1. I-42d AgGaS2(101) on P-4m2 InGaP2(100) [zincblende (110)]: r2SCAN+rVV10 with HSE06 band edges VBO (AgGaS2 − InGaP2) -0.610 eV, CBO (AgGaS2 − InGaP2) -0.119 eV
2. Cd0.5625Mg0.4375Se0.6875Te0.3125/In0.1875Al0.8125As0.375Sb0.625 on GaSb(110): HSE06 + spin-orbit coupling (remark: this method failed a lab check: barrier for electrons) CBO (In0.1875Al0.8125As0.375Sb0.625 − Cd0.5625Mg0.4375Se0.6875Te0.3125) 0.705 eV
3. Tl on CdS(000-1): r2SCAN with HSE06 band edges (remark: this method failed a lab check: a barrier's change between two contacts on one III–V crystal; this method failed a lab check: a barrier's change between two nitrides or other such compounds on Si or Ge) electron barrier height 0.743 eV, hole barrier height 1.42 eV
4. MoP(10-10) (P-6m2) on top of BaSiO3(001) (P212121): r2SCAN+rVV10 (remark: this method failed a lab check: work of separation) work of separation 0.530 J/m2
5. SrMg2N2(0001) (P-3m1)/BP(110) (F-43m) junction: r2SCAN+rVV10 with HSE06 band edges VBO (SrMg2N2 − BP) 0.693 eV, CBO (SrMg2N2 − BP) 1.69 eV
6. I-42d CuAlS2(101) on F-43m BAs(110): r2SCAN+rVV10 work of separation 0.748 J/m2, shortest nearest-neighbor distance across the interface 1.88 angstrom, interfacial dipole 0.0897 eV
7. R-3m PtCoO2(01-12) on Fd-3m ZnRh2O4(110): r2SCAN+rVV10 (remark: this method failed a lab check: work of separation) work of separation 1.87 J/m2
8. Pm-3m AuZn(110) on R-3m Bi2Te3(0001), fit 2: r2SCAN+rVV10 (remark: this method failed a lab check: work of separation) work of separation 0.473 J/m2
9. Cr(110) on LaScO3(100) (orthorhombic perovskite structure): r2SCAN+rVV10 vertical distance across the interface 1.41 angstrom
10. Ti2AlN(0001) (P63/mmc) on top of BaCO3(100) (Pnma): r2SCAN+rVV10 shortest nearest-neighbor distance across the interface 1.97 angstrom, interfacial dipole 2.28 eV
11. PbHfO3/LaSc0.25Y0.75O3 on BaSnO3(001): a dielectric-dependent hybrid + spin-orbit coupling (remark: this method failed a lab check: barrier for electrons) CBO (LaSc0.25Y0.75O3 − PbHfO3) 2.63 eV
12. AgAu/a-SiO2: r²SCAN (remark: a learned potential made the glass) metal gate effective work function 4.25 eV, workfunction of the detached gate metal 4.31 eV, unrelaxed Wad 0.219 J/m2
13. CaSi on InP(001): r2SCAN with HSE06 band edges (remark: this method failed a lab check: a barrier's change between two contacts on one III–V crystal; this method failed a lab check: a barrier's change between two nitrides or other such compounds on Si or Ge) electron barrier height 0.125 eV, hole barrier height 1.21 eV
14. Ge/In0.5625Ga0.4375P heterojunction (substrate: Ge(110)): HSE06 + spin-orbit coupling VBO (Ge − In0.5625Ga0.4375P) 0.958 eV, calculated band gap Eg of Ge 0.716 eV, calculated band gap Eg of In0.5625Ga0.4375P 1.85 eV
15. Fm-3m Ar(110) on P63mc ZnO(11-20): r2SCAN+rVV10 work of separation 0.153 J/m2, shortest nearest-neighbor distance across the interface 2.89 angstrom, interfacial dipole -0.681 eV
16. Im-3m Cr(111) on P-3m1 Tm2O2S(0001): r2SCAN+rVV10 with HSE06 band edges (remark: this method failed a lab check: a barrier's change between two metals on one substrate; 4f levels left out) electron barrier height 1.23 eV, hole barrier height 2.90 eV
17. C(0001) (P63/mmc)/CsGeI3(11-20) (R3m): r2SCAN+rVV10 with HSE06 band edges (remark: this method failed a lab check: a barrier's change between two metals on one substrate) electron barrier height 0.136 eV, hole barrier height 0.932 eV
18. Cmcm TiSi2(010) on R-3c Ga2O3(0001): r2SCAN+rVV10 with HSE06 band edges (remark: this method failed a lab check: a barrier's change between two metals on one substrate) electron barrier height 0.639 eV, hole barrier height 4.00 eV
19. BiOI monolayer in contact with NbS2: r2SCAN+rVV10 with HSE06 band edges (remark: this method failed a lab check: a barrier's change between two contacts, against spectra) electron barrier height 1.33 eV, hole barrier height 0.728 eV
20. P-3m1 AgScSe2(10-12) on Cc Cu2SiS3(010): r2SCAN+rVV10 work of separation 0.475 J/m2, shortest nearest-neighbor distance across the interface 2.33 angstrom, interfacial dipole -0.146 eV
21. Bi2Ir2O7(100) (Fd-3m)/PtS(101) (P42/mmc): r2SCAN+rVV10 with HSE06 band edges (remark: this method failed a lab check: a barrier's change between two metals on one substrate) electron barrier height 0.902 eV, hole barrier height 0.665 eV
22. ZnSe0.4375Te0.5625/CdSe on CdSe(001): HSE06 + spin-orbit coupling CBO (CdSe − ZnSe0.4375Te0.5625) -0.881 eV, VBO (ZnSe0.4375Te0.5625 − CdSe) 0.614 eV, calculated band gap Eg of ZnSe0.4375Te0.5625 1.65 eV, calculated band gap Eg of CdSe 1.39 eV
23. ZrSe2 monolayer in contact with Pt(110): r2SCAN+rVV10 with HSE06 band edges (remark: the sheet didn't stay whole; this method failed a lab check: a barrier's change between two contacts, against spectra) electron barrier height 0.583 eV, hole barrier height 0.459 eV
24. CaCd2Sb2(0001) (P-3m1)/InSb(111)A (F-43m) junction: r2SCAN+rVV10 with HSE06 band edges VBO (CaCd2Sb2 − InSb) -0.198 eV, CBO (CaCd2Sb2 − InSb) 0.293 eV